Simulation summary

acetic acid adsorbed on bare Cu(111), coverage 1.14 per nm², intact / rev-vdW-DF2 / minimum O-Cu distance between adsorbate O and surface Cu: 2.12 Å